First-principles data

Calculations on substitutional In on an Hf site near the amorphous HfO2/amorphous In3GaZn2O8 interface (at a depth of 0.7 Å in amorphous HfO2 from interface 2, 8-fold coordinated by O) with DFT (r2SCAN) (remark: one site in one model; shallow levels aren't counted; includes a wider rearrangement of the stack) yield a stable charge with the Fermi level at the VBM of amorphous In3GaZn2O8 of 1 e and a stable charge with the Fermi level at the CBM of amorphous In3GaZn2O8 of -1 e.